Crystal	Space group	Case	Theory	Remark	Result
CrFe4Al6	Immm	-	GGA-PBEsol	-	ρ 5.128 g/cc; avg. NN distance rNN 2.453 Å; cell length a 4.012 Å; lattice constant b 5.852 Å; cell length c 12.06 Å; average nearest-neighbor distance around Fe (CN = 8) 2.480 Å
CsAuSe2S	C2/c, #15	neutral Se vacancy defect, 30 atoms per supercell	HSEsol	-	computed widest gap in the density of states around EF 1.959 eV; computed HOMO-LUMO energy gap ΔEHL 1.959 eV
SrCaAu2Ga2	P-3m1	(11-20) surface, 4.6 Å film	r2SCAN+SOC	-	work function φ 3.26 eV
yttrium scandium aluminum nitride (YSc4AlN6)	P3m1, #156	-	HSE	-	computed E_gap 1.07 eV
intermetallic LaRuNiGa2(100) slab	P4/nmm, #129	4.3 Å thick film	r²SCAN	doubtful	density of states within about 0.2 eV of the Fermi energy 0.448 states/eV per atom
BaIrNiAs2	I-4m2	(100) surface, 8.0 Å film	HSE	-	computed E_gap 0.00 eV
rubidium yttrium indium chloride (RbYIn2Cl6)	R3, #146	neutral H interstitial defect, 30 atoms per supercell	DD-RSH-CAM	-	computed HOMO-LUMO energy gap ΔEHL 2.345 eV; M_tot per cell 1 Bohr magnetons; maximum site-projected spin moment 0.169 Bohr magnetons
thallium cobalt chloride (TlCoCl3)	P6_3/mmc, #194	(10-10) face, 5.9 Å thick film	r²SCAN	-	ionization potential (IP) 5.87 eV